Calculated properties

Q: What does HSE06 on r2SCAN geometries give for a Ga atom (bonded to 4 O; 3.81 Å from the defect) at an O vacancy holding one H (charge +1; as H on metal; the missing O was bonded to 2 In and 2 Zn; nearest metals Zn at 1.7 Å, Zn at 2.0 Å, In at 2.1 Å, In at 3.0 Å and In at 3.5 Å) in InGaZnO₄ (amorphous, quench rate = 270 K/ps) (remark: such values missed their lab check; a learned potential made the glass)?
A: The ⁷¹Ga NMR quadrupolar coupling parameter C_Q is -19.3 MHz.

Task: estimate the DD-RSH-CAM result for Ta at an interstitial site (Taᵢ) in Al₇InN₈ in Cm, #8 (an ordered alloy) (remark: a lower state may be missing; this method missed its lab check on levels).
Answer: spectral width of the emission at T = 300 K (e⁻ capture, initial q = +4) 0.65 eV